{"formula": "(110)-oriented alpha-WB surface", "case": "thickness t = 5.6 Å", "xc": "GGA-PBE", "γ_surf [J/m^2]": 2.6}